Relaxed structures from a DFT study of these cases:
- an N vacancy with added H near the interface of Al2O3 on Al0.25Ga0.75N(0001)
- an N vacancy near the interface of Al2O3 on Al0.25Ga0.75N(0001)

They can include metastable forms and reference structures, such as a clean host or a free molecule. Learned potentials proposed many of the starting structures, and made any amorphous part.

A periodic cell (Al71Ga56H5N74O79, charge +3, net moment 1 μB), relaxed in HSE06:
285
Lattice="11.4785 0 0 -0.4415 11.47 0 -0.3357 -0.4538 23.5157" pbc="T T T"
N 3.486 0.892 0.027
N 5.573 3.179 0.038
N 2.521 3.994 0.088
N 7.847 5.489 0.08
N 0.798 10.09 0.081
N 0.356 1.678 0.221
N 8.729 2.401 0.179
N 10.961 4.777 0.181
N 4.713 6.29 0.226
N 6.921 8.595 0.199
N 6.536 0.164 0.334
N 1.738 7.075 0.293
N 10.051 7.834 0.318
N 3.946 9.334 0.269
N 9.119 10.926 0.325
Al 5.174 1.453 0.738
Ga 2.179 2.183 0.734
Ga 7.349 3.715 0.71
Ga 10.48 2.984 0.799
Ga 4.309 4.461 0.767
Ga 1.244 5.25 0.833
Ga 9.573 6.002 0.835
Ga 6.543 6.767 0.795
Ga 2.565 10.624 0.776
Ga 10.955 11.336 0.824
Al 8.285 0.713 0.896
Al 3.488 7.577 0.865
Ga 0.359 8.346 0.863
Ga 8.675 9.093 0.897
Al 5.667 9.835 0.877
N 5.177 1.385 2.684
N 2.159 2.162 2.713
N 10.522 2.955 2.739
N 7.403 3.715 2.7
N 4.317 4.477 2.729
N 6.532 6.785 2.747
N 3.405 7.55 2.749
N 2.558 10.659 2.737
N 8.252 0.671 2.773
N 1.252 5.289 2.779
N 9.619 6.002 2.781
N 0.401 8.293 2.803
N 8.738 9.078 2.816
N 5.668 9.878 2.762
N 10.956 11.36 2.765
Al 6.514 0.17 3.339
Al 3.449 0.921 3.341
Ga 5.644 3.186 3.321
Ga 3.877 9.353 3.35
Ga 0.374 1.682 3.367
Ga 8.739 2.462 3.366
Ga 2.558 3.964 3.358
Ga 10.959 4.735 3.394
Ga 7.839 5.49 3.368
Ga 4.761 6.271 3.353
Al 1.691 7.034 3.385
Ga 10.078 7.796 3.39
Ga 6.968 8.565 3.404
Ga 0.814 10.1 3.401
Ga 9.173 10.874 3.396
N 6.545 0.157 5.246
N 3.419 0.878 5.275
N 0.329 1.702 5.335
N 8.799 2.459 5.329
N 5.662 3.2 5.287
N 2.559 3.959 5.319
N 7.83 5.52 5.325
N 4.811 6.292 5.319
N 1.68 7.016 5.289
N 10.055 7.816 5.345
N 3.858 9.36 5.306
N 10.943 4.686 5.359
N 7.013 8.537 5.361
N 0.839 10.104 5.353
N 9.196 10.817 5.353
Ga 8.316 0.659 5.914
Ga 5.206 1.411 5.87
Ga 2.107 2.179 5.934
Ga 7.434 3.714 5.92
Ga 4.338 4.489 5.89
Ga 9.621 6.007 5.924
Al 6.55 6.782 5.906
Ga 3.446 7.555 5.912
Ga 0.364 8.305 5.94
Al 8.758 9.064 5.929
Ga 5.657 9.839 5.891
Al 2.566 10.597 5.904
Ga -0.07 -0.104 5.963
Al 10.519 2.939 5.954
Ga 1.234 5.239 5.95
N 5.2 1.416 7.842
N 4.292 4.467 7.846
N 6.56 6.772 7.804
N 8.79 9.075 7.833
N 5.62 9.836 7.846
N 2.593 10.568 7.825
N -0.021 -0.074 7.937
N 8.33 0.68 7.881
N 10.524 2.878 7.882
N 7.457 3.671 7.889
N 1.267 5.203 7.941
N 9.641 5.986 7.875
N 3.455 7.586 7.88
N 0.377 8.29 7.903
N 2.087 2.202 7.963
Ga 6.552 0.148 8.438
Ga 3.439 0.885 8.353
Ga 5.648 3.206 8.419
Ga 4.788 6.27 8.407
Ga 7.001 8.581 8.414
Al 3.899 9.339 8.435
Al 0.345 1.661 8.545
Al 8.77 2.421 8.464
Al 2.59 3.965 8.465
Ga 10.926 4.695 8.504
Ga 7.87 5.494 8.465
Ga 1.701 7.024 8.511
Ga 10.085 7.766 8.504
Ga 0.83 10.064 8.534
Ga 9.232 10.857 8.496
N 4.8 6.24 10.345
N 3.911 9.386 10.341
N 6.541 0.135 10.388
O 3.403 0.816 10.375
N 8.789 2.44 10.365
N 5.603 3.226 10.383
N 2.663 3.966 10.407
N 7.844 5.498 10.433
N 6.995 8.645 10.356
N 10.889 4.666 10.488
N 1.722 6.989 10.512
N 10.101 7.73 10.464
N 0.907 10.024 10.523
N 9.281 10.855 10.459
N 0.353 1.66 10.556
Ga 7.415 3.692 10.911
Ga 1.22 5.176 10.92
Ga 6.543 6.834 10.941
Ga 3.529 7.569 10.941
Al 5.667 9.856 10.928
Ga 2.135 2.224 10.95
Al 4.396 4.533 10.973
Ga 8.791 9.078 10.992
Ga 8.34 0.637 11.05
Ga 5.334 1.45 11.071
Al 10.46 2.917 11.06
Al 2.623 10.541 11.061
Ga 9.567 5.989 11.178
Ga 0.369 8.225 11.16
Ga -0.449 11.242 11.227
H 8.296 0.665 12.589
O 6.638 7.266 12.724
O 5.472 9.873 12.676
H 2.952 0.989 12.774
O 2.64 1.953 12.786
O 7.203 3.365 12.766
O 4.652 4.698 12.78
O 1.007 4.938 12.777
O 3.913 7.508 12.756
O 9.095 8.946 12.824
O 2.779 10.92 12.815
O 10.276 3.017 12.903
O -0.166 10.701 13.045
O 9.096 6.093 13.062
O 0.231 7.843 13.068
Al 8.187 7.632 13.545
Al 5.389 8.281 13.659
Al 4.318 10.737 13.717
Al 8.615 2.89 13.789
Al 5.652 3.515 13.75
Al 0.087 3.835 13.85
Al 3.985 6.083 13.771
Al 0.836 6.388 13.83
Al 10.555 9.174 13.997
Al 1.014 11.097 14.416
Al 2.74 2.372 14.536
O 8.554 1.305 14.607
O 2.415 6.159 14.628
O 5.385 0.62 14.669
O 6.968 8.543 14.714
O -0.297 5.314 14.834
O 4.373 9.381 14.828
O 4.134 3.457 14.89
Al 9.308 5.754 14.883
O 5.091 6.766 14.913
O 1.187 3.034 14.959
O 9.592 7.634 15.018
O 6.677 3.006 15.121
O 9.001 4.005 15.054
O 9.388 10.242 15.11
O 0.292 0.717 15.188
O 2.871 0.698 15.177
O 0.654 9.527 15.178
Al 10.015 0.496 15.307
Al 6.924 1.131 15.407
O 7.505 5.898 15.562
Al 7.918 9.591 15.798
Al 6.478 7.277 16.017
Al 7.456 4.219 16.227
O 7.128 11.043 16.337
Al 4.382 0.798 16.362
Al 2.444 6.492 16.378
Al 4.091 9.125 16.519
Al 0.503 1.945 16.566
O 10.173 1.579 16.685
Al 4.318 3.904 16.666
Al -0.163 5.197 16.716
O 2.629 8.201 16.65
O 0.734 6.696 16.752
Al 0.913 8.866 16.815
O 9.679 5.849 16.855
O 6.052 1.369 16.992
Al 9.532 7.628 16.972
O 7.888 8.26 16.974
O 3.72 2.321 17.183
O 5.298 7.983 17.217
O 0.226 3.608 17.299
O 5.897 4.461 17.277
O 3.171 5.163 17.253
O 3.959 10.714 17.286
O 10.681 8.892 17.369
O 8.476 3.838 17.673
Al 7.032 0.277 17.893
O 1.352 1.336 18.022
Al 9.35 2.393 17.965
O 1.505 9.747 18.355
O 8.379 1.078 18.617
Al 9.034 5.362 18.63
O 9.642 7.177 18.925
Al 5.045 7.621 18.947
Al 3.36 2.279 18.951
Al 1.497 -0.096 19.075
Al 5.879 4.594 19.135
O 10.772 4.954 19.137
Al 10.242 9.275 19.07
O 5.849 10.714 19.091
Al 0.323 3.384 19.194
O 8.639 10.084 19.233
Al 4.041 10.574 19.237
O -0.67 10.982 19.247
O 10.462 2.194 19.317
O 2.161 3.612 19.261
Al 2.9 5.276 19.289
O 4.617 5.945 19.274
O 1.653 6.593 19.324
O 3.714 8.75 19.273
O 3.355 0.522 19.418
Al 9.801 0.444 19.556
O 4.848 3.188 19.556
O 7.523 5.153 19.621
Al 1.925 8.393 19.562
Al -0.211 6.617 19.713
O 6.473 8.044 19.81
Al 7.072 9.642 19.75
O 0.093 8.431 19.992
O 1.581 -0.357 21.02
O 0.499 3.562 21.134
O 6.733 2.034 21.238
O 3.025 5.079 21.185
O 3.949 10.545 21.19
O 9.298 0.575 21.283
O 3.386 2.203 21.37
O 5.775 4.704 21.413
O 10.72 6.199 21.401
O 2.033 8.579 21.37
Al 5.241 2.859 21.481
O 8.954 3.782 21.472
O 7.208 9.706 21.513
Al 3.15 0.373 21.583
Al 7.584 5.061 21.569
O 7.985 6.858 21.623
O 4.806 7.569 21.604
O 9.993 9.197 21.609
Al 2.205 3.569 21.706
Al 0.468 9.529 21.663
Al 8.335 2.06 21.814
Al 10.594 4.419 21.838
Al 6.605 8.013 21.774
Al 4.452 5.831 21.888
Al 3.655 8.932 21.922
Al 9.603 7.449 22.01
Al 8.736 10.42 22.02
H 0.005 1.2 22.717
H 6.236 -0.316 22.826
H 1.393 6.643 22.789

A periodic cell (Al71Ga56H5N74O79, charge +3, net moment 1 μB), relaxed in HSE06:
285
Lattice="11.4785 0 0 -0.4415 11.47 0 -0.3357 -0.4538 23.5157" pbc="T T T"
N 3.482 0.892 0.024
N 5.568 3.178 0.037
N 2.518 3.994 0.085
N 7.842 5.489 0.081
N 0.792 10.089 0.079
N 0.352 1.678 0.218
N 8.724 2.402 0.18
N 10.956 4.777 0.178
N 4.707 6.292 0.229
N 6.916 8.595 0.199
N 6.532 0.164 0.332
N 1.734 7.076 0.292
N 10.044 7.835 0.321
N 3.942 9.334 0.269
N 9.113 10.925 0.326
Al 5.171 1.453 0.736
Ga 2.175 2.183 0.731
Ga 7.345 3.716 0.71
Ga 10.476 2.984 0.797
Ga 4.305 4.461 0.766
Ga 1.239 5.25 0.828
Ga 9.568 6.001 0.835
Ga 6.538 6.766 0.795
Ga 2.56 10.624 0.775
Ga 10.95 11.336 0.822
Al 8.281 0.714 0.896
Al 3.483 7.577 0.866
Ga 0.354 8.345 0.862
Ga 8.669 9.093 0.898
Al 5.663 9.835 0.876
N 5.177 1.385 2.682
N 2.159 2.162 2.709
N 10.522 2.955 2.736
N 7.403 3.715 2.699
N 4.318 4.477 2.726
N 6.532 6.784 2.746
N 3.405 7.55 2.75
N 2.557 10.659 2.735
N 8.253 0.672 2.772
N 1.251 5.289 2.774
N 9.619 6.002 2.78
N 0.4 8.293 2.802
N 8.737 9.078 2.816
N 5.669 9.878 2.761
N 10.956 11.359 2.762
Al 6.515 0.17 3.336
Al 3.449 0.921 3.338
Ga 5.644 3.186 3.318
Ga 3.878 9.353 3.348
Ga 0.374 1.682 3.363
Ga 8.74 2.462 3.365
Ga 2.558 3.964 3.353
Ga 10.959 4.735 3.392
Ga 7.84 5.49 3.367
Ga 4.761 6.27 3.35
Al 1.69 7.033 3.383
Ga 10.078 7.795 3.389
Ga 6.968 8.564 3.403
Ga 0.814 10.101 3.399
Ga 9.174 10.875 3.395
N 6.552 0.157 5.241
N 3.424 0.878 5.271
N 0.332 1.702 5.328
N 8.804 2.459 5.327
N 5.667 3.201 5.283
N 2.563 3.96 5.312
N 7.835 5.519 5.323
N 4.817 6.29 5.315
N 1.684 7.015 5.285
N 10.06 7.816 5.344
N 3.864 9.36 5.306
N 10.947 4.686 5.357
N 7.02 8.535 5.359
N 0.844 10.104 5.352
N 9.201 10.817 5.351
Ga 8.322 0.659 5.914
Ga 5.213 1.412 5.862
Ga 2.109 2.181 5.926
Ga 7.439 3.713 5.917
Ga 4.341 4.487 5.886
Ga 1.239 5.237 5.949
Ga 9.627 6.006 5.922
Al 6.556 6.78 5.904
Ga 3.451 7.551 5.905
Ga 0.369 8.304 5.936
Al 8.766 9.065 5.927
Ga 5.666 9.839 5.885
Al 2.572 10.597 5.901
Ga -0.065 -0.102 5.96
Al 10.524 2.938 5.953
N 5.214 1.418 7.831
N 4.297 4.464 7.842
N 6.569 6.769 7.801
N 8.803 9.076 7.832
N 5.638 9.836 7.838
N 2.605 10.567 7.825
N -0.012 -0.071 7.933
N 8.341 0.679 7.881
N 2.092 2.205 7.942
N 10.532 2.877 7.881
N 7.467 3.67 7.886
N 1.275 5.202 7.939
N 9.65 5.987 7.874
N 3.465 7.579 7.872
N 0.387 8.289 7.9
Ga 3.448 0.898 8.333
Ga 6.562 0.151 8.436
Ga 5.657 3.207 8.413
Ga 4.798 6.264 8.402
Ga 7.016 8.578 8.407
Al 3.918 9.33 8.411
Al 0.36 1.665 8.549
Al 8.78 2.421 8.464
Al 2.596 3.958 8.467
Ga 10.934 4.694 8.501
Ga 7.88 5.492 8.463
Ga 1.71 7.021 8.506
Ga 10.096 7.765 8.503
Ga 0.834 10.066 8.522
Ga 9.244 10.86 8.499
O 3.432 0.825 10.328
N 4.814 6.235 10.341
N 7.018 8.639 10.35
N 3.945 9.369 10.316
N 6.55 0.137 10.388
N 8.797 2.44 10.366
N 5.612 3.231 10.375
N 2.669 3.96 10.403
N 7.858 5.495 10.432
N 0.364 1.664 10.549
N 10.898 4.667 10.485
N 1.734 6.989 10.509
N 10.119 7.731 10.465
N 0.928 10.03 10.521
N 9.303 10.856 10.465
Ga 7.421 3.69 10.913
Ga 1.233 5.169 10.915
Ga 6.558 6.829 10.935
Ga 3.543 7.561 10.929
Al 5.696 9.852 10.913
Al 2.666 10.556 10.934
Ga 2.144 2.224 11.024
Al 4.398 4.528 10.969
Ga 8.811 9.079 10.99
Ga 8.354 0.637 11.051
Ga 5.333 1.458 11.06
Al 10.471 2.916 11.056
Ga 0.019 -0.21 11.239
Ga 9.58 5.987 11.176
Ga 0.387 8.227 11.16
H 8.318 0.657 12.591
O 6.654 7.255 12.721
O 3.923 7.512 12.746
O 5.526 9.853 12.667
O 2.955 11.002 12.687
H 3.085 0.529 12.753
O 2.583 1.897 12.772
O 7.197 3.358 12.767
O 4.649 4.696 12.78
O 1.006 4.941 12.773
O 9.108 8.95 12.826
O 10.279 3.02 12.903
O 9.108 6.097 13.063
O 0.239 7.85 13.072
O -0.12 10.711 13.07
Al 8.198 7.635 13.545
Al 5.403 8.261 13.649
Al 5.625 3.483 13.739
Al 4.425 10.741 13.715
Al 8.618 2.897 13.78
Al 0.104 3.822 13.845
Al 3.984 6.082 13.761
Al 0.832 6.385 13.825
Al 10.555 9.17 14.006
Al 2.705 2.325 14.452
Al 0.914 11.126 14.533
O 8.528 1.321 14.61
O 2.415 6.162 14.618
O 5.385 0.633 14.68
O 6.968 8.545 14.713
O -0.297 5.306 14.832
O 4.38 9.385 14.809
O 4.105 3.404 14.874
Al 9.305 5.752 14.884
O 5.089 6.77 14.904
O 1.178 3.015 14.975
O 9.589 7.636 15.022
O 6.648 3.016 15.128
O 8.981 4.009 15.054
O 9.373 10.251 15.112
O 2.837 0.647 15.155
O 0.618 9.522 15.21
O 0.214 0.739 15.251
Al 9.944 0.507 15.367
Al 6.912 1.165 15.428
O 7.503 5.909 15.571
Al 7.909 9.595 15.804
Al 6.471 7.281 16.017
Al 7.434 4.228 16.222
O 7.145 11.065 16.347
Al 4.353 0.796 16.363
Al 2.447 6.492 16.367
Al 4.084 9.126 16.503
Al 0.463 1.979 16.59
Al 4.287 3.88 16.644
O 2.626 8.202 16.636
O 10.118 1.617 16.719
Al -0.161 5.21 16.704
O 0.732 6.715 16.739
Al 0.896 8.831 16.833
O 9.681 5.852 16.861
O 6.031 1.367 17.003
Al 9.515 7.628 16.979
O 7.875 8.265 16.978
O 3.698 2.304 17.195
O 3.152 5.152 17.239
O 5.287 7.987 17.211
O 0.219 3.635 17.317
O 5.865 4.456 17.262
O 3.945 10.709 17.276
O 10.663 8.885 17.386
O 8.444 3.857 17.679
Al 7.016 0.281 17.905
O 1.312 1.338 18.03
Al 9.303 2.413 18.009
O 1.492 9.738 18.359
Al 9.018 5.369 18.64
O 8.346 1.089 18.653
O 9.623 7.176 18.937
Al 5.033 7.62 18.943
Al 3.36 2.279 18.968
Al 1.48 -0.097 19.075
Al 5.863 4.594 19.117
Al 10.223 9.272 19.084
O 5.829 10.706 19.088
Al 0.308 3.386 19.209
O 10.743 4.949 19.172
O 8.621 10.089 19.23
Al 4.022 10.566 19.233
O 10.44 2.202 19.336
O 2.153 3.61 19.268
Al 2.886 5.275 19.288
O 4.602 5.944 19.263
O 1.635 6.589 19.319
O 3.7 8.744 19.271
O -0.686 10.978 19.256
O 3.338 0.516 19.409
Al 9.786 0.445 19.563
O 4.847 3.186 19.559
O 7.5 5.158 19.623
Al 1.912 8.388 19.568
Al -0.228 6.614 19.725
O 6.461 8.041 19.807
Al 7.057 9.641 19.751
O 0.081 8.427 19.999
O 1.571 -0.36 21.021
O 0.491 3.561 21.14
O 6.726 2.03 21.241
O 3.015 5.083 21.184
O 3.936 10.542 21.186
O 9.29 0.574 21.29
O 3.378 2.2 21.359
O 5.762 4.704 21.423
O 10.715 6.205 21.416
O 2.025 8.575 21.373
Al 5.238 2.862 21.483
O 8.942 3.785 21.471
O 7.196 9.706 21.512
Al 3.14 0.37 21.582
Al 7.569 5.061 21.57
O 7.975 6.857 21.623
O 4.798 7.568 21.603
O 9.978 9.197 21.605
Al 2.199 3.569 21.703
Al 0.459 9.527 21.664
Al 8.328 2.061 21.817
Al 10.583 4.421 21.835
Al 6.596 8.011 21.774
Al 4.442 5.831 21.892
Al 3.648 8.931 21.922
Al 9.592 7.45 22.015
Al 8.724 10.419 22.022
H 0 1.2 22.715
H 6.233 -0.316 22.825
H 1.39 6.646 22.789

A periodic cell (Al71Ga56H5N74O79, charge +2), relaxed in HSE06:
285
Lattice="11.4785 0 0 -0.4415 11.47 0 -0.3357 -0.4538 23.5157" pbc="T T T"
N 3.487 0.894 0.023
N 5.573 3.181 0.04
N 2.522 3.998 0.086
N 7.847 5.492 0.081
N 0.799 10.092 0.08
N 0.357 1.681 0.219
N 8.729 2.403 0.177
N 10.96 4.78 0.173
N 4.71 6.293 0.23
N 6.92 8.597 0.198
N 6.536 0.166 0.331
N 1.737 7.08 0.293
N 10.048 7.838 0.321
N 3.946 9.334 0.265
N 9.118 10.929 0.325
Al 5.174 1.456 0.738
Ga 2.181 2.186 0.732
Ga 7.349 3.719 0.711
Ga 10.48 2.988 0.797
Ga 4.309 4.463 0.769
Ga 1.243 5.253 0.829
Ga 9.572 6.004 0.834
Ga 6.542 6.768 0.797
Ga 2.566 10.627 0.775
Ga 10.955 11.339 0.825
Al 8.284 0.716 0.896
Al 3.487 7.58 0.868
Ga 0.358 8.35 0.865
Ga 8.672 9.097 0.9
Al 5.665 9.838 0.875
N 5.176 1.391 2.681
N 2.159 2.168 2.709
N 10.522 2.961 2.736
N 7.402 3.722 2.699
N 4.317 4.484 2.729
N 6.53 6.793 2.748
N 2.557 10.665 2.735
N 8.249 0.677 2.771
N 1.252 5.296 2.776
N 9.618 6.009 2.78
N 3.404 7.558 2.751
N 0.399 8.3 2.803
N 8.734 9.086 2.817
N 5.666 9.886 2.76
N 10.955 11.365 2.765
Al 6.511 0.177 3.344
Al 3.449 0.928 3.344
Ga 5.642 3.19 3.325
Ga 0.375 1.689 3.369
Ga 8.738 2.468 3.369
Ga 2.558 3.969 3.361
Ga 10.959 4.742 3.393
Ga 7.838 5.498 3.37
Ga 4.759 6.277 3.358
Al 1.69 7.041 3.388
Ga 10.076 7.804 3.393
Ga 6.963 8.575 3.412
Ga 3.877 9.362 3.358
Ga 0.814 10.108 3.405
Ga 9.17 10.883 3.402
N 6.54 0.169 5.245
N 3.418 0.887 5.27
N 0.33 1.71 5.331
N 8.797 2.467 5.327
N 5.66 3.207 5.284
N 2.559 3.966 5.317
N 7.827 5.534 5.323
N 4.809 6.302 5.319
N 1.68 7.026 5.289
N 10.052 7.829 5.345
N 3.858 9.374 5.312
N 10.943 4.697 5.354
N 7.007 8.554 5.365
N 0.839 10.114 5.354
N 9.19 10.829 5.356
Ga 8.305 0.67 5.929
Ga 5.2 1.421 5.888
Ga 2.11 2.183 5.946
Ga 7.43 3.725 5.922
Ga 4.339 4.496 5.897
Ga 9.621 6.017 5.924
Al 6.547 6.797 5.911
Ga 3.446 7.568 5.92
Ga 0.363 8.315 5.945
Al 8.754 9.076 5.936
Ga 5.654 9.861 5.916
Al 2.566 10.612 5.918
Ga -0.073 -0.094 5.967
Al 10.519 2.948 5.951
Ga 1.236 5.246 5.955
N 5.189 1.431 7.846
N 4.294 4.478 7.844
N 6.556 6.795 7.803
N 8.783 9.087 7.836
N 2.59 10.582 7.83
N -0.028 -0.065 7.935
N 8.316 0.695 7.89
N 10.526 2.892 7.87
N 7.46 3.689 7.877
N 1.27 5.214 7.94
N 9.645 6.001 7.87
N 3.456 7.603 7.884
N 0.376 8.3 7.903
N 5.616 9.87 7.87
N 2.086 2.21 7.959
Ga 3.441 0.895 8.413
Ga 4.787 6.279 8.413
Ga 6.991 8.606 8.429
Ga 6.532 0.193 8.511
Al 0.342 1.672 8.544
Al 8.772 2.439 8.456
Ga 5.652 3.21 8.45
Al 2.595 3.97 8.466
Ga 10.927 4.706 8.505
Ga 7.868 5.513 8.458
Ga 1.702 7.035 8.516
Ga 10.083 7.78 8.508
Al 3.894 9.358 8.454
Ga 0.829 10.076 8.541
Ga 9.222 10.873 8.501
N 8.804 2.466 10.342
N 4.798 6.257 10.344
O 3.305 0.796 10.38
N 5.64 3.26 10.37
N 2.67 3.964 10.401
N 7.856 5.543 10.416
N 6.98 8.677 10.369
N 3.9 9.406 10.359
N 6.522 0.204 10.456
N 0.335 1.669 10.537
N 10.896 4.681 10.487
N 1.724 6.995 10.514
N 10.097 7.747 10.464
N 0.891 10.021 10.524
N 9.271 10.865 10.459
Ga 2.128 2.217 10.938
Ga 7.437 3.733 10.89
Ga 1.235 5.175 10.915
Ga 6.538 6.855 10.94
Al 5.656 9.909 10.949
Ga 8.343 0.67 11.042
Al 4.418 4.531 10.966
Ga 3.532 7.582 10.953
Ga 8.782 9.093 10.997
Al 10.464 2.926 11.053
Al 2.6 10.562 11.072
Ga 9.571 6.006 11.174
Ga 0.367 8.229 11.159
Ga -0.459 11.252 11.22
Ga 5.458 1.584 11.434
H 8.385 0.743 12.583
O 7.29 3.418 12.732
O 6.632 7.277 12.726
O 5.443 9.877 12.696
H 2.869 0.992 12.77
O 2.48 1.918 12.805
O 4.659 4.669 12.765
O 1.029 4.922 12.772
O 3.916 7.481 12.764
O 9.091 8.945 12.83
O 10.301 3.002 12.899
O 2.715 10.888 12.858
O -0.185 10.688 13.036
O 9.095 6.101 13.055
O 0.234 7.828 13.066
Al 8.18 7.63 13.545
Al 5.609 3.282 13.591
Al 5.371 8.276 13.666
Al 4.285 10.734 13.738
Al 8.626 2.867 13.772
Al 0.108 3.815 13.836
Al 4.024 6.035 13.764
Al 0.857 6.374 13.819
Al 10.558 9.167 13.993
Al 1.044 11.081 14.371
Al 2.719 2.346 14.537
O 8.574 1.286 14.621
O 2.436 6.138 14.617
O 6.965 8.541 14.723
O 5.391 0.536 14.759
O -0.298 5.299 14.806
O 4.341 9.356 14.83
O 4.107 3.413 14.867
Al 9.301 5.736 14.865
O 5.091 6.761 14.924
O 1.18 3.036 14.995
O 8.998 3.986 15.045
O 9.595 7.618 15.02
O 6.663 2.95 15.052
O 9.398 10.224 15.122
O 0.316 0.701 15.174
O 2.88 0.683 15.187
O 0.668 9.518 15.165
Al 10.04 0.479 15.3
Al 6.935 1.116 15.418
O 7.517 5.888 15.567
Al 7.924 9.58 15.809
Al 6.482 7.263 16.013
Al 7.436 4.18 16.168
Al 4.4 0.784 16.369
Al 2.462 6.477 16.361
O 7.141 11.028 16.361
Al 4.096 9.114 16.525
Al 0.516 1.937 16.559
Al 4.311 3.879 16.617
O 10.197 1.551 16.69
Al -0.147 5.176 16.665
O 0.749 6.669 16.724
O 2.635 8.184 16.67
Al 0.925 8.863 16.801
O 9.701 5.825 16.855
O 6.073 1.377 17.015
Al 9.542 7.606 16.959
O 7.899 8.243 16.979
O 3.731 2.306 17.188
O 5.889 4.432 17.237
O 3.175 5.142 17.242
O 5.308 7.979 17.222
O 0.21 3.603 17.314
O 3.968 10.7 17.306
O 10.696 8.869 17.361
O 8.461 3.815 17.645
Al 7.042 0.274 17.905
O 1.366 1.331 18.021
Al 9.36 2.384 17.951
O 1.509 9.741 18.354
O 8.392 1.073 18.624
Al 9.031 5.335 18.607
Al 3.361 2.273 18.943
O 9.644 7.161 18.918
Al 5.049 7.611 18.947
Al 1.503 -0.102 19.071
Al 5.88 4.574 19.083
Al 10.249 9.265 19.054
O 5.857 10.71 19.105
Al 0.316 3.382 19.201
O 10.742 4.928 19.19
O 8.648 10.072 19.235
Al 4.047 10.565 19.238
O -0.664 10.973 19.238
O 10.466 2.184 19.317
O 2.159 3.605 19.264
Al 2.903 5.266 19.273
O 4.624 5.931 19.257
O 1.646 6.58 19.317
O 3.717 8.738 19.283
O 3.36 0.517 19.429
Al 9.81 0.44 19.555
O 4.851 3.185 19.557
O 7.514 5.137 19.603
Al 1.922 8.38 19.556
Al -0.222 6.604 19.712
Al 7.081 9.631 19.748
O 6.473 8.036 19.814
O 0.09 8.423 19.989
O 1.581 -0.362 21.019
O 0.501 3.552 21.142
O 6.732 2.027 21.241
O 3.028 5.078 21.178
O 3.95 10.538 21.193
O 9.303 0.572 21.283
O 3.39 2.203 21.373
O 5.774 4.701 21.431
O 10.729 6.207 21.414
O 2.03 8.572 21.367
Al 5.243 2.864 21.476
O 8.95 3.781 21.471
O 7.216 9.698 21.512
Al 3.153 0.371 21.575
Al 7.578 5.056 21.559
O 7.987 6.851 21.618
O 4.807 7.562 21.604
O 9.998 9.196 21.616
Al 2.209 3.568 21.702
Al 0.467 9.524 21.66
Al 8.335 2.058 21.812
Al 10.593 4.421 21.825
Al 6.606 8.007 21.773
Al 4.452 5.826 21.892
Al 3.654 8.925 21.917
Al 9.603 7.448 22.013
Al 8.74 10.417 22.02
H 0.005 1.203 22.716
H 6.234 -0.313 22.823
H 1.391 6.65 22.79
